## a free-standing (112) film of 8 cation layers cut from tetragonal (P42/nmc) ZrO2, indexed on a 3.6 × 3.6 × 5.2 Å cell, with 2 × (O replaced by 2 F) on each face per 37 Å² cell
LDA on r²SCAN+rVV10 geometries results
remark: not checked against measurements; it may have no barrier to the lower form; only metastable
specific surface energy (mean of both faces, relative to the crystal and free HF and H2O at 0 K): -0.47 J/m2
relative energy ΔE with the bulk m-phase (P21/c) and isolated HF and H2O at 0 K as reference states: -82.1 meV per cation
unsigned vacuum potential jump ΔV_vac between opposite faces: 0.00 eV

## T-phase (P42/nmc) Hf0.5Zr0.5O2 (100) film with 5 layers of metal ions and vacuum on both sides, indices based on a 3.6 × 3.6 × 5.2 Å unit cell, layered Hf/Zr ordering, bare surfaces
PBEsol on r²SCAN+rVV10 geometries results
remark: not checked against measurements; it may have no barrier to the lower form; only metastable
specific surface energy (mean of both faces): 1.55 J/m2
ΔE vs. bulk monoclinic (P21/c): 823.3 meV per cation
unsigned vacuum potential jump ΔV_vac between opposite faces: 0.00 eV

## a free-standing (001) film of 6 cation layers cut from tetragonal (P42/nmc) HfO2, indexed on a 3.6 × 3.6 × 5.2 Å cell, with 1 × (O replaced by 2 Cl) on each face per 25 Å² cell
PBEsol on r²SCAN+rVV10 geometries results
remark: not checked against measurements; it may have no barrier to the lower form; only metastable
specific surface energy (mean of both faces, relative to the crystal and free HCl and H2O at 0 K): 1.29 J/m2
relative energy ΔE with the bulk m-phase (P21/c) and isolated HCl and H2O at 0 K as reference states: 475.3 meV per cation
unsigned vacuum potential jump ΔV_vac between opposite faces: 0.00 eV

## a free-standing (110) film of 4 cation layers cut from rutile (P42/mnm) GeO2, 2×1 cell, with 4 HF taken up on each face per 36 Å² cell
LDA on r²SCAN+rVV10 geometries results
remark: not checked against measurements
specific surface energy (mean of both faces, relative to the crystal and free HF at 0 K): -1.23 J/m2
total energy referenced to the bulk P42/mnm rutile phase and isolated HF molecules (T = 0 K): -343.0 meV per cation
total-energy change on adsorption per HF added to the pristine slab (negative if stabilizing): -1.399 eV